DFT results

Crystal	Symmetry	Case	Method	Remark	Result
Al₄GaAs₅	Imm2, orthorhombic	(100) facet, 6.1 Å film	PBE	-	average nearest-neighbor distance 2.470 Å; distance between the top and bottom atomic planes of the slab 4.561 Å; minimum atomic pair distance r_min 2.452 Å
WNbSi₄	P2₁/m, monoclinic	(010) facet, 4.6 Å film	PBEsol	-	average nearest-neighbor distance 2.538 Å; distance between the top and bottom atomic planes of the slab 2.721 Å; minimum atomic pair distance r_min 2.515 Å
titanium dioxide(B)	C2/m, monoclinic	(001) facet, 12.5 Å film	PBEsol	-	average nearest-neighbor distance 1.852 Å; distance between the top and bottom atomic planes of the slab 10.88 Å; minimum atomic pair distance r_min 1.778 Å
monoclinic InGaO3	C2/m	(001) surface, 17.7 Å film	PBEsol	-	average nearest-neighbor distance 1.898 Å; distance between the top and bottom atomic planes of the slab 16.70 Å; minimum atomic pair distance r_min 1.817 Å
CdZnO₂	P4/mmm, tetragonal	(110) facet, 9.0 Å film	r2SCAN	-	average nearest-neighbor distance 2.163 Å; distance between the top and bottom atomic planes of the slab 6.986 Å; minimum atomic pair distance r_min 2.061 Å
GaAu	Pnma, orthorhombic	(001) facet, 9.7 Å film	PBE	-	average nearest-neighbor distance 2.657 Å; distance between the top and bottom atomic planes of the slab 8.620 Å; minimum atomic pair distance r_min 2.622 Å
zinc-blende gallium arsenide	-	(110) facet, 8.2 Å film	PBE	-	average nearest-neighbor distance 2.470 Å; distance between the top and bottom atomic planes of the slab 6.615 Å; minimum atomic pair distance r_min 2.456 Å
dihafnium silicide	-	(101) film, about 10 Å thick, with Ge for the outermost Si	LDA	-	average nearest-neighbor distance 2.682 Å; z_max − z_min of the atomic positions 8.473 Å; shortest interatomic distance between a substituted site and the remainder of the film 2.703 Å
Sn₂SSe	Amm2, orthorhombic	sheet, 4 layers	rev-vdW-DF2	-	average nearest-neighbor distance 2.664 Å; z_max − z_min of the atomic positions 20.31 Å; average spacing between neighboring layers 5.822 Å
AlGaP₂	Pmn2₁, orthorhombic	(100) facet, 5.8 Å film	PBEsol	-	average nearest-neighbor distance 2.328 Å; distance between the top and bottom atomic planes of the slab 4.224 Å; minimum atomic pair distance r_min 2.297 Å
CuCoSi₂	Pmn2₁, orthorhombic	(100) facet, 3.4 Å film	PBE	-	average nearest-neighbor distance 2.224 Å; distance between the top and bottom atomic planes of the slab 1.969 Å; minimum atomic pair distance r_min 2.192 Å
cassiterite (tin dioxide)	-	(001) facet, 8.0 Å film	PBEsol	-	average nearest-neighbor distance 2.003 Å; distance between the top and bottom atomic planes of the slab 6.636 Å; minimum atomic pair distance r_min 1.962 Å
ZnCdTe₂	R3m, rhombohedral	(112̄0) facet, 9.0 Å film	PBE	-	average nearest-neighbor distance 2.688 Å; distance between the top and bottom atomic planes of the slab 7.556 Å; minimum atomic pair distance r_min 2.623 Å
tungsten mononitride	P6₃mc, hexagonal	(101̄0) facet, 5.1 Å film	PBE	-	average nearest-neighbor distance 1.917 Å; distance between the top and bottom atomic planes of the slab 3.492 Å; minimum atomic pair distance r_min 1.917 Å
Ga2AsSb	Pmc21	(010) surface, 14.6 Å film	PBE	-	average nearest-neighbor distance 2.546 Å; distance between the top and bottom atomic planes of the slab 12.72 Å; minimum atomic pair distance r_min 2.508 Å
WHfN₂	P6̄m2, hexagonal	(112̄0) facet, 7.3 Å film	PBEsol	-	average nearest-neighbor distance 2.107 Å; distance between the top and bottom atomic planes of the slab 5.978 Å; minimum atomic pair distance r_min 1.998 Å
rutile ruthenium dioxide	-	(100) facet, 6.7 Å film	PBEsol	-	average nearest-neighbor distance 1.907 Å; distance between the top and bottom atomic planes of the slab 6.370 Å; minimum atomic pair distance r_min 1.894 Å
Fe₂GeSi	P2₁, monoclinic	(100) facet, 13.7 Å film	PBE	-	average nearest-neighbor distance 2.351 Å; distance between the top and bottom atomic planes of the slab 12.67 Å; minimum atomic pair distance r_min 2.314 Å
BiYbSb	Amm2, orthorhombic	(100) facet, 11.4 Å film	PBE	-	average nearest-neighbor distance 3.146 Å; distance between the top and bottom atomic planes of the slab 9.109 Å; minimum atomic pair distance r_min 2.975 Å
Sn₄S₄Te₃Se	P3m1, trigonal	sheet, 1 layer	PBE+D3(BJ)	-	average nearest-neighbor distance 2.705 Å; z_max − z_min of the atomic positions 3.335 Å; unit-cell edge length a 7.647 Å
barium disilicide	P6/mmm, hexagonal	(112̄0) facet, 8.2 Å film	PBEsol	-	average nearest-neighbor distance 2.720 Å; distance between the top and bottom atomic planes of the slab 6.701 Å; minimum atomic pair distance r_min 2.361 Å
MoSeTe	P-3m1	sheet, 2 layers	PBE+D3(BJ)	-	average nearest-neighbor distance 2.599 Å; z_max − z_min of the atomic positions 10.27 Å; average spacing between neighboring layers 6.850 Å
Pd	Fm-3m	(111) surface, 11.2 Å film	PBEsol	-	average nearest-neighbor distance 2.734 Å; distance between the top and bottom atomic planes of the slab 8.926 Å; minimum atomic pair distance r_min 2.730 Å
LiCoO2	P63mc	(11-20) surface, 7.1 Å film	PBE	-	average nearest-neighbor distance 1.887 Å; distance between the top and bottom atomic planes of the slab 5.554 Å; minimum atomic pair distance r_min 1.839 Å
CuSrBaO₃	Imm2, orthorhombic	(010) facet, 6.0 Å film	PBEsol	-	average nearest-neighbor distance 2.128 Å; distance between the top and bottom atomic planes of the slab 3.973 Å; minimum atomic pair distance r_min 1.878 Å
CdIn2	C2/m	(001) surface, 7.6 Å film	PBEsol	-	average nearest-neighbor distance 3.190 Å; distance between the top and bottom atomic planes of the slab 5.144 Å; minimum atomic pair distance r_min 3.190 Å
W₂S₃Se	P2/m, monoclinic	sheet, 4 layers	rev-vdW-DF2	-	average nearest-neighbor distance 2.435 Å; z_max − z_min of the atomic positions 22.20 Å; average spacing between neighboring layers 6.263 Å
HZO	P2₁, monoclinic	(100) facet, 5.0 Å film	PBEsol	-	average nearest-neighbor distance 1.990 Å; distance between the top and bottom atomic planes of the slab 4.174 Å; minimum atomic pair distance r_min 1.922 Å
Co₂FeMn	P4mm, tetragonal	(110) facet, 5.1 Å film	PBEsol	-	average nearest-neighbor distance 2.402 Å; distance between the top and bottom atomic planes of the slab 4.022 Å; minimum atomic pair distance r_min 2.364 Å
Ga₃In₂As₄Sb	Cm, monoclinic	(010) facet, 6.3 Å film	PBEsol	-	average nearest-neighbor distance 2.510 Å; distance between the top and bottom atomic planes of the slab 4.853 Å; minimum atomic pair distance r_min 2.431 Å
MoWSeSTe₂	-	sheet	r2SCAN	-	average nearest-neighbor distance 2.537 Å; z_max − z_min of the atomic positions 3.520 Å; unit-cell edge length a 6.801 Å; b lattice parameter 6.803 Å; average distance d_avg from S to the 3 nearest atoms 2.428 Å; average distance d_avg from Se to the 3 nearest atoms 2.559 Å
pyrolusite (manganese dioxide)	-	(001) facet, 4.3 Å film	PBE	not the ground state	average nearest-neighbor distance 1.807 Å; distance between the top and bottom atomic planes of the slab 2.932 Å; minimum atomic pair distance r_min 1.781 Å